Simulation summary

With HSE06 hybrid DFT, we obtain for the (010) face of Au3InSbBi (P2_1/m) (d_slab = 8.2 Å) (remark: doubtful: it includes the strain energy of another functional's geometry) a surface energy of 0.32 J m-2. With SevenNet-l3i5 (machine-learned potential), we obtain for the (001) surface of NaRuBi2O6 (P21/c) (8.0 Å film) (remark: not the ground state) a surface energy of 0.56 J m-2. With rVV10, we obtain for a substitutional Te impurity at the Se site (3-fold site) in laitakarite (Bi4Se3) (1 out of 12) a calculated highest occupied to lowest unoccupied eigenvalue gap of 0.000 eV. With HISS+SOC, we obtain for the (11-20) face of Ga2Cu2ScMg (P-3m1) (d_slab = 6.4 Å) a calculated band gap Eg of 0.00 eV. With DFT (PBEsol), we obtain for the (110) face of LaCa3Ge2 (Pmc2_1) (d_slab = 8.5 Å) (remark: doubtful: the gap is so narrow that the bands may be crossed or inverted) a calculated direct band gap of 0.027 eV. Calculations on Ag2GeS2Se (Cmc2_1) with r2SCAN+SOC (remark: doubtful: it includes the strain energy of another functional's geometry) yield an enthalpy of formation of -0.29 eV per atom. Calculations on a neutral Ni vacancy in CaNi3O4 (Pm-3n) (32-atom cell) with r2SCAN meta-GGA yield a mean outward relaxation of the nearest neighbours around the defect of 0.150 Å and a largest displacement of a host atom of 0.150 Å. With DFT (PBEsol), we obtain for Ti10Ge3Si3 (Amm2) a density of electronic states g(E) within roughly 0.4 eV on either side of the Fermi level of 0.716 states/eV per atom.